Calculated properties

Q: What does r²SCAN give for tetragonal Sc$_{4}$CSn$_{2}$ in I4/mmm, No. 139?
A: The mean atomic volume is 21 Å^3/atom.